Calculated properties

isolated neutral Br–Cd atom pair, state: lowest found, energy reference: free atoms by scalar-relativistic PBE0 (remark: not checked against measurements) -> energy relative to the separated atoms at R = 2.2 Å -1.188 eV, energy relative to the separated atoms at R = 2.4 Å -1.695 eV